Computed values

With DFT-PBEsol, we obtain for Co3NiCu2 [P4mm] (+1% biaxial strain in the (001) plane, other dimensions held) a total magnetic moment per atom of 0.9 μB per atom.
Calculations on B3AlP4 [Amm2, No. 38] with PET-OMat-S (machine-learned potential) yield a G_VRH of 89.04 GPa, an isotropic Young's modulus in the Voigt–Reuss–Hill (VRH) scheme of 215.1 GPa, an isotropic Poisson ratio (VRH) of 0.208, an empirically estimated Vickers hardness of 13.45 GPa, an isotropic aggregate VP of 9.427 km s⁻¹ and a polycrystalline transverse sound velocity of 5.727 km s⁻¹.
With MACE-MPA-0 (machine-learned potential), we obtain for Hf3VNi4 [P4/mmm, No. 123] (remark: without LO-TO splitting) a top zone-centre optical mode of 195 cm-1.
Calculations on NiVO4 [P2/c] with DFT-PBEsol yield a total magnetic moment per atom of 0.2 μB per atom.
With rMS-RPBEl, we obtain for infinite-layer SrCuO2 (+0.75% [001] uniaxial strain) a near-Fermi-level density of states (DOS, window half-width ≈ 0.2 eV) of 0.178 states/eV per atom, an average vF of 6.877 10⁵ m/s, a strain energy Es of 0.303 meV per atom and a uniaxial stress (tension positive) of 1.186 GPa.
With DFT-r2SCAN, we obtain for Sr2In6Sn [P-3m1, No. 164] a lattice parameter a of 6.746 angstrom, a cell length c of 6.556 angstrom, a mass density of 6.317 g/cc and an average nearest-neighbor distance ⟨dNN⟩ of 3.152 angstrom.
With SOGGA, we obtain for NbVB6 [Cm] a near-Fermi-level density of states (DOS, window half-width ≈ 0.2 eV) of 0.142 states/eV per atom.
Calculations on Ti2CrCoPt2Al2 [Pmmm] with v2-sregTM yield a near-Fermi-level density of states (DOS, window half-width ≈ 0.2 eV) of 0.327 states/eV per atom, a spin polarisation near the Fermi level of 83.31 % and a max. atomic spin moment ms of 1.293 Bohr magnetons.
With DFT (LDA), we obtain for PbGeO3 [Pmmn, No. 59] (remark: doubtful: it includes the strain energy of another functional's geometry) a heat of formation of -1.5 eV/atom.
Calculations on La3Pt2N3P2 [I4/mmm] with vdW-DF2 (remark: doubtful: it includes the strain energy of another functional's geometry) yield a heat of formation of -1.1 eV/atom.
With rev-vdW-DF2, we obtain for MoSn3Se8 [P3m1, No. 156] a heat of formation of -0.3 eV/atom.
Calculations on MoP [P63/mmc] (+1% biaxial strain in the (0001) plane) with DFT (LDA) yield a frequency of the lowest Γ-point optical mode (negative values denote imaginary frequencies) of 180.6 cm-1.
With PET-MAD-S 1.6 (machine-learned potential), we obtain for Sc3GaAl3N7 [R3m, No. 160] (+1% [1-100] uniaxial strain) an atomic volume of 10 Å3/atom.
Calculations on R-Nb2O5 (-2% biaxial strain parallel to (010)) with DFT-PBEsol yield an electron band mass of 0.52 m_0. Experiment gives Nb2O5 (α) an electron mass of 4 m_e (oxygen-deficient, n-type, Seebeck effect).
With DFT-HSE06, we obtain for CrCo2PtN [P4/mmm, No. 123] a calculated energy gap of 0.0 eV.
Calculations on Sc4Ni6SiGe [P-3m1, No. 164] (+1.6% [11-20] uniaxial strain) with DFT-PBEsol yield an atomic volume of 14 Å3/atom.
With DFT-PBEsol, we obtain for Y2Zn2Cu [C2/m, No. 12] a mass density of 6.213 g/cc, an average nearest-neighbor distance ⟨dNN⟩ of 2.635 angstrom, a lattice parameter a of 9.775 angstrom, a unit-cell edge length b of 4.362 angstrom, a cell length c of 10.42 angstrom and a conventional-cell β of 116.5 degrees.
With DFT-r2SCAN, we obtain for AgAlTe2 [Cm, No. 8] a near-Fermi-level density of states (DOS, window half-width ≈ 0.4 eV) of 0.132 states/eV per atom and an energy relative to the I-42d ordering of 127.0 meV per atom.
Calculations on Y4Sb3Bi [P2/c, No. 13] with DFT-HSE06 yield a near-Fermi-level density of states (DOS, window half-width ≈ 0.4 eV) of 0.089 states/eV per atom.
Calculations on TiCoNi2 [P4/mmm, No. 123] (+1% biaxial strain parallel to (001)) with SevenNet-l3i5 (machine-learned potential) yield an atomic volume of 12 Å3/atom.
Calculations on Lu2AlNbO7 [Cm, No. 8] with DFT-PBEsol (remark: without LO-TO splitting) yield a top zone-centre optical mode of 928 cm-1.
With PET-OMat-S+D3(BJ) (machine-learned potential), we obtain for PbZn6S7 [R3m, No. 160] a heat of formation of -0.8 eV/atom.
Calculations on MgRuCo2C [P4/mmm, No. 123] (+3% biaxial strain parallel to (001)) with DFT-r2SCAN (remark: doubtful: the cell isn't fully relaxed) yield a total magnetic moment per atom of 0.4 μB per atom.
With HSE06+D3, we obtain for C14H10N4O4 [P-1, No. 2] (pressure: 1 GPa) a maximum distance from H to its first-shell neighbors of 1.081 angstrom and a change in cell volume of -7.070 %.